According to N12-SX, ordered BaS0.5Se0.5 in R-3m (uniaxial strain ε = -1.6% along [0001]) has a theoretical lowest direct bandgap of 3.230 eV. According to sX-LDA, ordered Sc0.5Al0.5N in P4/mmm (under an applied pressure of 6 GPa) has a theoretical lowest direct bandgap of 1.526 eV. According to GGA-PBEsol, Sc3Se2O2 in C2/m has a volume of 16.1 Å³/atom. According to HSE06, Cd2Hg2ZnS5 in I-4m2 (biaxially strained by -1.5% in the (001) plane, cell otherwise fixed) has a theoretical lowest direct bandgap of 1.535 eV, a strain energy per atom of 4.646 meV atom⁻¹ and a mean in-plane stress σ∥ (positive = tensile) of -2.096 GPa. At the GGA-PBEsol level, ZrSi2C3 in Imm2 (-3.6% equibiaxial strain in (100)) shows a lowest optical phonon frequency at Γ (imaginary shown as negative) of 177.1 cm-1. According to r²SCAN, Ca2PbSe3 in P-3m1 has an orientationally averaged effective hole mass (harmonic average) of 0.366 m_e. According to HSE06+BSE, NaHClBr in Cm (+0.75% equibiaxial strain in (100)) has a lowest direct exciton binding energy of 0.991 eV, a lowest dipole-allowed exciton energy of 4.751 eV and a 589 nm refractive index with excitonic contributions included of 1.843. According to PET-OMat-S (machine-learned potential), La2GaTe in P4/mmm has a volume of 32.8 Å³/atom.